## CaCo2As2 (I4/mmm), (001) surface, ending in Ca over As
DFT-r2SCAN results
work function φ: 2.29 eV